the loss of O⁻ from SbOCl on gas-phase electron attachment to leave neutral SbCl was studied in r2SCAN-D4//ωB97X-D3(BJ) (remark: not checked against measurements), where its 0 K thermochemical threshold energy equals 3.03 eV. MeSH adsorbed on Si0.5Ge0.5(100)-(2×1), with one H on each dimer atom (coverage 0.82 per nm², intact) was studied in RPBE-D3//r2SCAN+rVV10 (remark: not checked against measurements; one random arrangement of the alloy), where its ΔE$_{ads}$ (negative means binding) equals -0.24 eV. The etch step (*Ge)3GeF + HCl(g) → (*Ge)2GeClF + *GeH (HCl breaking the Ge-Ge back bond) on Ge(111):H (1 H per top Ge) (1.25 nm² slab model) was studied in rev-vdW-DF2//r2SCAN+rVV10 (remark: r2SCAN+rVV10 missed its lab check on barriers), where its activation barrier relative to the adsorbed reactants equals 1.73 eV, its TS energy relative to isolated reactants equals 1.42 eV and its reverse barrier height equals 1.21 eV. Within HSE06//r2SCAN+rVV10, a rearranged form of amorphous Si3N4 with F and NH, after replacing 5.2 N per nm² by 3 F each (A = 1.16 nm² per surface cell) (remark: a rebuilt layer, which a real surface needn't reach; one patch of a glass that a learned potential made) is found to have a ΔV$_{vac}$ relative to the unmodified surface, referenced to the bulk-like potential in the slab interior of 1.39 eV. the reaction Mo((CH3)3CNH)(NH3)* → Mo((CH3)3CNH2)(NH2)* on Mo/N-terminated β-Mo2N(001) was studied in RPBE//rev-vdW-DF2 (remark: the program warned about an electronic state; further bonds break past the saddle), where its forward activation barrier from the adsorbed reactant equals 1.21 eV. The reaction SiH2(NEt2)2 → SiH(NEt2)2* + H* (SiH2(NEt2)2 = bis(diethylamino)silane) at a full inhibitor layer of butanethiol (bound by BuSH → C4H9* + S* + ½ H2; 2.7 per nm²) on bare tungsten(110) (slab cell with a surface area of 1.48 nm²) was studied in rev-vdW-DF2//r2SCAN+rVV10 (remark: not checked against measurements; the inhibitors move aside, over an unknown barrier; the top may be a constrained point on the way into the layer), where its E$_{TS}$ relative to the separated reactants equals 0.40 eV and its inhibitor-induced shift in transition-state energy (inhibited minus uninhibited surface, each at its best site) equals 3.81 eV. The $\mathrm{N_{O}}$ defect in m-HfO$_2$ (3-fold Hf-coordinated O site, mean distance 2.08 Å, total magnetic moment 1 μB for q = +2 and 0 μB for q = +1, metastable configuration for q = +1) was studied in HISS (remark: it has rearranged away from the named sites; one charge is never the lowest (negative U)), where its mass-weighted displacement ΔQ between charge states +2 and +1 equals 4.59 amu^½ Å and its largest atom displacement on changing charge state, +2/+1 equals 0.41 angstrom. Within ωB97M-V/SMD//B3LYP-D4 with no outer waters, [W(OH)4(H2O)2] (solvent: water) (distorted octahedral, triplet) is found to have an ε$_{HOMO}$ of -6.897 eV, a LUMO level (possibly a diffuse orbital) of 0.613 eV, a continuum-model energy of solvation of -183.7 kJ/mol and a dipole moment of 13.41 D. Within binary-encounter-Bethe (BEB) theory on Hartree-Fock orbitals with an ωB97M-V threshold, gaseous Si(OH)2 (name: dihydroxosilicon) (remark: not checked against measurements) is found to have a total electron ionization (EI) cross-section maximum of 6.37 Å² and an electron impact energy at maximum σ$_{ion}$ of 80 eV. the (213) twin boundary in C11b WSi2 was studied in r2SCAN + Landauer transport (remark: this method missed its lab check on pure metals' clean boundaries; sensitive to the cell, as the crystal has few channels), where its Sharvin-corrected specific resistance equals 16.8 fΩ m², its R̄ equals 71.4 % and its Landauer–Büttiker conductance per unit area equals 0.04257 ×10¹⁵ S/m². Within ωB97M-V//ωB97X-D3(BJ), the dissociative attachment of a free electron to SnCl$_2$I$_2$ (gas phase, products SnClI$_2$⁻ and Cl) (remark: not checked against measurements) is found to have a 0 K thermochemical threshold energy of -0.50 eV. A Zn atom (bonded to 5 O; 3.91 Å from the defect) at an O vacancy holding one H (charge -1; as H on metal; the missing O was bonded to 2 Ga and 2 Zn; nearest metals Ga at 1.5 Å, Ga at 1.6 Å, Zn at 1.9 Å, Zn at 2.4 Å and Zn at 2.9 Å) in amorphous ternary oxide containing gallium and zinc in a mole ratio of 1 to 1 was studied in HSE06 on r2SCAN geometries (remark: such values missed their lab check; a learned potential made the glass; metals trap two of the electrons, and in HSE06 such forms are almost never as stable as charge +1; the sign means little, as η is near 1), where its zinc-67 quadrupolar coupling C_Q equals -14.4 MHz. substitutional ruthenium on an niobium site in a-NbN (sample mean, one value per site) was studied in PBEsol on r2SCAN geometries (remark: not checked against measurements; a learned potential made the glass), where its E$_{sub}$ with μ_Ru and μ_Nb set to the bulk elements equals 2.59 eV. Within r2SCAN-D4//ωB97X-D3(BJ), gaseous PhOMe (name: anisole) (remark: this method's mean absolute error is over its lab check's limit) is found to have a vertical IP of 8.15 eV. the reaction SiClOC(CH3)(CHC(CH3)(O))* → SiOC(CH3)(CHC(CH3)(O))* + Cl* on Ni/Si-terminated NiSi(010) (axes b < a < c) was studied in harmonic transition-state theory on optB88-vdW//rev-vdW-DF2 (remark: the same calculation in rev-vdW-DF2 missed its lab check on barriers), where its log10 of the forward rate constant in s⁻¹ at 200 °C equals 5.9, its log10 of the forward rate constant in s⁻¹ at 300 °C equals 7.2, its log10 of the forward rate constant in s⁻¹ at 400 °C equals 8.1 and its log10 of the reverse rate constant in s⁻¹ at 300 °C, per site at unit coverages equals 8.0. Within scalar-relativistic r2SCAN, an isolated pair of neutral N and Cu atoms (lowest electronic state found) is found to have a highest occupied molecular orbital energy at a separation of 0.4 Å of -6.31 eV, a highest occupied molecular orbital energy at a separation of 0.45 Å of -5.98 eV, a highest occupied molecular orbital energy at a separation of 0.5 Å of -5.74 eV, a highest occupied molecular orbital energy at a separation of 0.6 Å of -5.44 eV, a highest occupied molecular orbital energy at a separation of 0.7 Å of -5.27 eV and a highest occupied molecular orbital energy at a separation of 0.8 Å of -4.92 eV. The $\mathrm{Ga_{i}}$ defect in beta-Ga$_2$O$_3$ (space group C2/m) (total spin moment of 1 μB in the +2 charge state and 0 μB in the +1 charge state) was studied in r2SCAN (remark: one charge is never the lowest (negative U)), where its mass-weighted displacement ΔQ between charge states +2 and +1 equals 2.56 amu^½ Å and its largest atom displacement on changing charge state, +2/+1 equals 0.22 angstrom. an O vacancy holding one H in amorphous In-Zn oxide (In:Zn = 1:5) (charge +1, with H bonded to Zn at 1.67 Å, Zn at 1.69 Å, and 2.57 Å from the nearest O) was studied in r2SCAN (remark: a learned potential made the glass; this method's wavenumbers just missed their lab check), where its top harmonic frequency among the H vibrations equals 1493 cm⁻¹ and its Bader charge of the hydrogen atom equals -0.43 e. Within r2SCAN, an O atom (bonded to 3 In and 1 Zn; 3.36 Å from the defect) at interstitial H (charge +1; as a hydroxyl; nearest metals In at 2.7 Å, In at 2.7 Å, In at 2.8 Å, In at 3.0 Å and In at 3.1 Å) in amorphous In-Ga-Zn oxide (In:Ga:Zn = 4:1:1) (remark: not checked against measurements; a learned potential made the glass; the structure isn't a minimum in HSE06; includes a lasting rearrangement of the glass; without the cell's charged background, about 0.2 eV higher per unit of positive charge; with the core hole its sign may differ) is found to have an initial-state chemical shift of the O 1s binding energy from its mean in the defect-free film of -0.09 eV and an initial-state oxygen 1s core-electron binding energy minus that of the same atom without the defect of -0.17 eV. the SiHN(CH$_3$)$_2$* fragmentation step giving N(CH$_3$)$_2$* + SiH* on an Mo(111) slab was studied in RPBE//rev-vdW-DF2 (remark: not checked against measurements), where its ΔE of reaction with adsorbates at infinite separation equals -0.07 eV. Within r2SCAN with semicore states, an O atom (bonded to 1 In and 2 Ga at 1.80 to 2.10 Å) in amorphous mixed oxide of indium, gallium and zinc in the atomic proportions 1:2:1 (sample 1, generated by quenching, no defect introduced) (remark: such values missed their lab check; a learned potential made the glass) is found to have a C_Q(¹⁷O) of 3.82 MHz. Within r2SCAN on r2SCAN+rVV10 geometries, one H2O molecule in glassy Al$_2$O$_3$ (at the minimum-energy site of one simulation cell, centre 2.35 Å from the closest atom of the guest-free glass, closest contact H···O = 1.59 Å) (remark: not checked against measurements; a learned potential made the glass; bonds of the glass change; for the intact gas, which may also react with the glass) is found to have an insertion energy (from the gas phase, negative when bound) of -0.63 eV. Within r2SCAN with HSE06 band edges, Pb on La's site in hexagonal La2O3 (space group P-3m1) (remark: spin-orbit coupling matters here, and is left out; r2SCAN misplaces the host's 4f levels; the host's gap may be too narrow; this method missed its lab check) is found to have a (+/−) CTL above the VBM of 1.75 eV and a (+/−) CTL below the CBM of 3.54 eV. Within HSE06-D3//r2SCAN+rVV10, Si$_2$H$_6$ on the hydroxylated (001) facet of anatase-phase TiO$_2$ carrying 4.7 terminal OH groups per nm² (molecularly adsorbed at 0.78 per nm²) (remark: not checked against measurements; the real surface's reconstruction is left out; at best metastable, as a reacted form is lower in r2SCAN+rVV10) is found to have a ΔE$_{ads}$ (negative means binding) of -0.57 eV. gaseous CoOF2 (name: difluorooxocobalt) was studied in r2SCAN-D4//ωB97X-D3(BJ) (remark: not checked against measurements), where its electron affinity (vertical) equals 2.72 eV, its electron affinity (adiabatic) equals 3.65 eV and its vertical detachment energy (VDE) of the anion equals 4.33 eV. Within r2SCAN, hydrogen interstitial in low-density a-InGaZnO$_4$ with a density of 5.53 g cm⁻³ (168-atom model no. 4, E$_F$ = E$_{CBM}$, chemical potential from ½H$_2$) (remark: a learned potential made the glass; not checked against measurements; corrected for the glass's own relaxation) is found to have a formation energy of the energetically most favourable site, charge +1 of -1.26 eV. Within r2SCAN, an O vacancy (charge +1; the missing O was bonded to 4 In; nearest metals In at 1.9 Å, In at 2.1 Å, In at 2.3 Å, In at 2.8 Å and Zn at 3.8 Å) in amorphous mixed oxide of indium, gallium and zinc in the atomic proportions 3:1:1 (remark: not checked against measurements; a learned potential made the glass; the structure isn't a minimum in HSE06; this form is never the stable one in HSE06) is found to have a standard deviation of the full EPR spectrum due to In, Ga and H hyperfine splittings of 225.9 mT, a square root of the second central moment of the full EPR spectrum due to In, Ga and H hyperfine interactions without the nucleus contributing most of 91.3 mT and a participation ratio (PR) of the spin density as a fraction of a roughly 170-atom cell of 0.062. The $\mathrm{Pt_{i}}$ defect in bixbyite In$_2$O$_3$ was studied in r2SCAN with HSE06 band edges + a hydrogenic model with r2SCAN's band mass (remark: a lower state may be missing; spin-orbit coupling matters here, and is left out; less sure for a partly filled d or f shell; the host's gap may be too narrow), where its (2+/+) CTL above the VBM equals 2.50 eV, its (2+/+) CTL below the CBM equals 0.10 eV, its (+/0) CTL above the VBM equals 2.58 eV and its (+/0) CTL below the CBM equals 0.03 eV. Within r2SCAN-D4//ωB97X-D3(BJ), the gas-phase ligand exchange MoF6 + SiH3N(CH3)2 → Mo(N(CH3)2)F5 + SiH3F (remark: not checked against measurements) is found to have a ΔH$_{rxn}$ at 298 K of -87.4 kJ/mol. Ti(CH3)2(NH3)Cp2 adsorbed on N/Ti-terminated TiN(100) was studied in RPBE//rev-vdW-DF2 (remark: the same calculation in rev-vdW-DF2 missed its lab check), where its formation energy referenced to solid Ti and gas-phase CH$_4$, NH$_3$ and H$_2$ equals 14.22 eV. Sn–O bond cleavage in Sn(CH$_3$)(OH)$_2$-OSn(OH)$_2$CH$_3$ (tin-oxo photoresist cluster model) by HF in aqueous solution (explicit solvation by 3 further H2O, 1 mol dm⁻³ etchant, mechanism in which the metal first coordinates the new ligand) was studied in B3LYP-D4/C-PCM (remark: this method missed its lab check; the metal has fewer neighbors than in many solids, so may react far more easily than its film; the metal may hold too few waters; ωB97M-V's barriers on metals are below measured ones; forms with a further bridge, which can be much lower, were left out), where its Gibbs free energy rise ΔG (25 °C, between the two barrier-defining points of ωB97M-V) equals 35.4 kJ/mol. Within detailed balance with unit sticking on rev-vdW-DF2, MoO2Cl adsorbed on Mo/Si-terminated tetragonal MoSi2(110) (remark: this method missed its lab check on binding energies) is found to have a log10 of the thermal desorption rate constant k$_{des}$ in s⁻¹ at 200 °C of -28.2, a log10 of the thermal desorption rate constant k$_{des}$ in s⁻¹ at 300 °C of -20.1 and a log10 of the thermal desorption rate constant k$_{des}$ in s⁻¹ at 400 °C of -14.4.